{"compound": "InAlP2 (P-4m2) doped with magnesium to 6.8×10²⁰ cm⁻³ (6.25% of the indium sites)", "system": "chemically ordered alloy, periodic neutral impurities, r2SCAN lattice of the undoped host, spin-orbit coupling neglected", "method": "LAK on r2SCAN geometries", "remark": "not checked against measurements", "energy of the electron valley a fraction 0.21 from Γ toward Z, referenced to the CBM, undoped host [eV]": 0.137, "variation with doping of E_c − E_CBM for the valley at 0.21 of the way from Γ to Z [eV]": -0.011, "height of the R conduction valley above the conduction band minimum, undoped host [eV]": 0.323, "doping-induced change in the R conduction-valley energy relative to the CBM [eV]": 0.018}
{"compound": "third transition state in the aqueous cleavage of the Si-N bond of Si(OSiH3)2(NH2)-NHSiH3 (a cluster model of silicon oxynitride) by water (helped by NH3)", "system": "3 further explicit waters, etchant at 1 mol/L, associative path; at this point: H transfer", "method": "B3LYP-D4/C-PCM", "internuclear distance of the scissile Si–N bond to the leaving group [Å]": 1.735, "magnitude of the imaginary wavenumber [cm^-1]": 737}
{"compound": "ZrF4(100) in the β phase", "system": "reaction Zr(CF3COO)* + F* + CF3COOH(g) → Zr(CF3COO)2* + HF(g) at a top Zr atom (originally bonded to 6 F), A = 1.54 nm² per surface cell", "method": "rev-vdW-DF2//r2SCAN+rVV10", "remark": "not checked against measurements", "ligand-uptake reaction energy [eV]": 0.10}
{"compound": "N2O* → NO* + N* on Mo(110) precovered with 10.7 O/nm²", "system": "lateral cell area: 1.12 nm²", "method": "harmonic transition-state theory on r2SCAN+rVV10//rev-vdW-DF2", "remark": "the same calculation in rev-vdW-DF2 missed its lab check on clean surfaces' barriers; the layer rearranges into a higher form than its reference, and a lower one may exist; the layer has a lower arrangement that the search missed; the barrier may be far too high, as the path may not begin at the reactant's lowest pose; the barrier may be far too high, as the top wasn't joined to the reactant; no saddle, as the path falls straight to the products", "log10 k_b (s⁻¹ per site, unit coverages) at 300 °C": -15.4}
{"compound": "an N vacancy near the interface of Si3N4 on the polar faces of Al0.25Ga0.75N", "system": "5.3 Å into the amorphous Si3N4 from interface 2, the N face, (000-1), of Al0.25Ga0.75N against Si3N4, total charge +2, reaction: H in the N vacancy → the vacancy + H on a nearby anion", "method": "HISS", "remark": "one path at one site in one model; the products have a lower arrangement; not checked against measurements", "E_FS − E_IS [eV]": 0.37}
{"compound": "gas-phase silylation Cu(iPr-amd) + SiHCl3 → Cu(SiCl3) + HiPr-amd", "system": "HiPr-amd: N,N'-diisopropylacetamidine, iPr-amd: N,N'-diisopropylacetamidinate", "method": "transition-state theory with Eckart tunneling on ωB97M-V//ωB97X-D3(BJ)", "remark": "not checked against measurements; overstated, as the saddle lies below the reactants; the pair may be trapped as a complex", "log10 per-collision reaction probability (HPL, 100 °C)": -2.1, "log10 per-collision reaction probability (HPL, 200 °C)": -3.0, "log10 per-collision reaction probability (HPL, 300 °C)": -3.6, "log10 per-collision reaction probability (HPL, 400 °C)": -3.9}
{"compound": "bare β-Ga2O3 (010) surface", "system": "surface Ga atom (bonded to 3 O, and to O of the adsorbate; 0.2 Å below the adsorbate-free surface's top heavy atom) beside reacted MoO2Cl2 (split into ClMoO2 (on Ga and O) and Cl (on Ga)), adsorbate coverage of 0.73 per nm²", "method": "HSE06 ΔSCF on r2SCAN+rVV10 geometries", "remark": "its lab check passed, but had no case like this; the surface is metastable, as it has a lower form; other products may be lower", "ΔBE(Ga 2p3/2) vs. the substrate peak [eV]": -0.17}
{"compound": "non-polar orthorhombic (Pbcn) HfO2 with Eu on 6.25% of the cation sites and compensating vacancies on 1.56% of the O sites", "system": "stress-free, one quasi-random Hf30Eu2O63 cell", "method": "DFT (PBEsol)", "remark": "not checked against measurements", "short lattice constant of the pseudocubic cell [Å]": 4.965, "b_pc (a_pc ≤ b_pc ≤ c_pc) [Å]": 5.200, "pseudocubic long-axis length [Å]": 5.652}
{"compound": "the gas-phase dissociative ionization e⁻ + S(NEtMe)2 → S(NEtMe)⁺ + NEtMe + 2 e⁻", "method": "CCSD(T)//ωB97X-D3(BJ)", "remark": "not checked against measurements", "thermochemical onset at 0 K [eV]": 9.56}
{"compound": "N diffusion along the Σ13 (31-40)[0001] symmetric tilt grain boundary in hcp Ru", "method": "DFT (r2SCAN)", "remark": "this method missed its lab check", "Q = E_f + E_m along [0001] (E_f = 0 if no defect must form) [eV]": 0.54, "Q = E_f + E_m along [5-720] (E_f = 0 if no defect must form) [eV]": 1.75, "change in diffusion activation energy from bulk to boundary (direction of lowest activation energy) [eV]": -0.47, "activation energy in the easiest direction minus the bulk value, plus the segregation energy [eV]": -1.99}
{"compound": "amorphous indium-gallium oxide (2:1 In:Ga)", "system": "Ga atom (bonded to 4 O; 2.85 Å from the defect) at interstitial H (charge +1; as a hydroxyl; nearest metals Ga at 2.4 Å, In at 2.6 Å, Ga at 2.8 Å, Ga at 2.9 Å and In at 3.0 Å)", "method": "DFT (r2SCAN)", "remark": "such values missed their lab check; a learned potential made the glass", "C_Q (e²qQ/h) of ⁷¹Ga [MHz]": -17.2, "EFG asymmetry parameter η": 0.49}
{"compound": "amorphous multicomponent oxide with In, Ga and Zn cations in a mole ratio of 2:1:3", "system": "O atom (bonded to 3 In and 1 Zn; 3.33 Å from the defect) at an O vacancy holding one H (charge +1; as H on metal; the missing O was bonded to 1 Ga and 2 Zn; nearest metals Ga at 1.8 Å, Zn at 1.9 Å, Zn at 2.1 Å, Zn at 2.9 Å and Ga at 3.3 Å)", "method": "LAK on r2SCAN geometries", "remark": "such values missed their lab check; a learned potential made the glass", "C_Q (e²qQ/h) of ¹⁷O [MHz]": 3.09}
{"compound": "the gas-phase ligand exchange ZrHF3 + BH3 → ZrH2F2 + BH2F", "method": "collision-limit rate theory on ωB97M-V//ωB97X-D3(BJ)", "remark": "not checked against measurements; no saddle was found, and the real rate may be far lower; the pair may be trapped as a complex", "log10 P_rxn per collision (upper limit, 100 °C, high-P limit)": -10.7, "log10 P_rxn per collision (upper limit, 200 °C, high-P limit)": -8.3, "log10 P_rxn per collision (upper limit, 300 °C, high-P limit)": -6.8, "log10 P_rxn per collision (upper limit, 400 °C, high-P limit)": -5.7}
{"compound": "α-cristobalite SiO2 (101) with silanol number α_OH = 4.9 nm⁻² (single silanols)", "system": "surface O atom (bonded to Si, and to Ti of the adsorbate; 0.2 Å below the adsorbate-free surface's top heavy atom) beside the adsorbed product of the step O-Ti(C5Me5)(OMe)2* + O3 → O-Ti(OMe)2(C5Me5O3)* (earlier: Ti(C5Me5)(OMe)3 binds at O-H and loses OMe as MeOH), adsorbate coverage of 0.61 per nm²", "method": "HSE06 ΔSCF on r2SCAN+rVV10 geometries", "remark": "its lab check passed, but had no case like this; the product may have lower forms", "E_B(O 1s) (adsorbate-free surface E_vac = 0, calibrated to one experimental line) [eV]": 536.87, "ΔBE(O 1s) vs. the substrate peak [eV]": -1.08}
{"compound": "CH3CH(CH3)NH2 adsorbed on η2-CuAl(001) terminated by Al and Cu (axes b < c < a)", "method": "optB88-vdW//rev-vdW-DF2", "remark": "the same calculation in rev-vdW-DF2 missed its lab check", "adsorption energy (negative values indicate binding) [eV]": -1.49, "formation energy referenced to gas-phase CH4, NH3 and H2 [eV]": 0.59}
{"compound": "nitrogen interstitial close to the amorphous Al2O3/amorphous InGaZnO4 interface", "system": "1.1 Å into the amorphous InGaZnO4 from interface 1, bonded to 1 Ga + 2 O at charge +3, bonded to 1 Al + 1 Ga + 1 O + 1 Zn at charge -1", "method": "hybrid DFT (HSE06)", "remark": "one site in one model", "total spin magnetization in charge state +3 [μB]": 0.00, "shortest bond length of the N atom, to O, charge state +3 [Å]": 1.198, "intrinsic atomic orbital (IAO) partial charge of N in charge state +3 [e]": 0.39}
{"compound": "reaction CH3OH* → CH3O* + H* on Rh(211) precovered with 1.7 hfac per nm²", "system": "1.78 nm² cell, hfac: hexafluoroacetylacetonate", "method": "harmonic transition-state theory on r2SCAN+rVV10//rev-vdW-DF2", "remark": "the same calculation in rev-vdW-DF2 missed its lab check on clean surfaces' barriers; the layer has a lower arrangement that the search missed; the search may have missed a lower arrangement of the layer; any barrier to entering the layer is left out; the slab's lower magnetic state isn't used", "log10 of the reactive uptake coefficient at 300 °C, excluding site blocking by the layer": -0.3}
{"compound": "one absorbed water molecule (undissociated or split into a hydroxyl pair) in an amorphous oxide with cation ratio In:Ga:Zn = 1:4:1", "system": "at a site beside a void where it rests at charge 0 as two hydroxyls, with O bonded to Zn at 2.01 Å, Zn at 2.08 Å, In at 2.17 Å, and O bonded to Ga at 1.98 Å, Ga at 1.98 Å, Fermi level at the conduction band minimum, against water vapour", "method": "hybrid DFT (HSE06)", "remark": "a learned potential made the glass; not checked against measurements, and a related check on crystals missed; without dispersion; one site in one model", "defect formation energy, q = 0 [eV]": -0.14}
{"compound": "polar orthorhombic (Pca21) HfO2 with Y on 12.5% of the cation sites and W on 6.25% of the cation sites", "system": "stress-free, Hf26Y4W2O64 SQS supercell, one configuration", "method": "r2SCAN+rVV10", "mean strain-clamped static permittivity, electronic plus ionic": 22.6, "ε_aa(0) at fixed strain, a being the long axis": 19.3, "clamped static relative permittivity along b": 25.2, "ε_33^S (static, polar axis c)": 23.4}
{"compound": "ferroelectric LiNbO3", "space_group": "R3c", "system": "interstitial K, with the pure elements as reservoirs", "method": "r2SCAN with HSE06 band edges", "remark": "a lower state may be missing; the guest may have taken a host atom's site; not checked against measurements", "formation energy with the Fermi level at midgap [eV]": -0.42, "equilibrium charge state for a mid-gap Fermi level [e]": 1}
{"compound": "CCHCHCHCCC(ads) → CCHCHCHC(ads) + C2(ads) on mixed-terminated (Al/Ru) RuAl(110)", "method": "r2SCAN+rVV10//rev-vdW-DF2", "remark": "the same calculation in rev-vdW-DF2 missed its lab check; the slab's lower magnetic state isn't used", "activation energy (E_a) relative to the adsorbed reactant state [eV]": 0.67}
{"compound": "added oxygen atom in amorphous TiN", "system": "mean over cells, equilibrium with ideal triplet O2 gas at half occupancy of the most stable site", "method": "DFT (r2SCAN)", "remark": "not checked against measurements; the glass itself settled at a site, which makes this unsure; a most stable site has a host atom moved to another place, and a lower one may have been missed; a learned potential made the glass", "base-10 logarithm of the gas pressure in bar at 25 °C": -167.6, "base-10 logarithm of the gas pressure in bar at 100 °C": -132.0, "base-10 logarithm of the gas pressure in bar at 400 °C": -69.2}
{"compound": "amorphous Y2Si2O7 network", "system": "one He atom, deepest energy well in a single cell, centered 2.57 Å from the closest atom of the undisturbed matrix, with a closest contact of 2.59 Å between He and O", "method": "rev-vdW-DF2 on r2SCAN+rVV10 geometries", "remark": "not checked against measurements; a learned potential made the glass", "energy of solution from the gas phase (negative if energetically favourable) [eV]": 0.07}
{"compound": "solid Mg(C8H20N2)(hfac)2 (C8H20N2 has SMILES CCN(CC)CCN(C)C)", "system": "molecular crystal in P21/c with Z = 4 in the primitive cell, ordered approximant of a disordered structure", "method": "rev-vdW-DF2", "remark": "this method missed its lab check on differences between like compounds; melting and decomposition are ignored; this method overstates metal-organics' vapor pressures, on average over tenfold; this functional's sublimation energies depend on the pseudopotentials", "base-10 logarithm of the vapor pressure in Pa at 25 °C": -2.0, "base-10 logarithm of the vapor pressure in Pa at 50 °C": -0.4, "base-10 logarithm of the vapor pressure in Pa at 100 °C": 2.1, "base-10 logarithm of the vapor pressure in Pa at 150 °C": 4.0, "sublimation temperature at 1 Torr vapor pressure [K]": 374}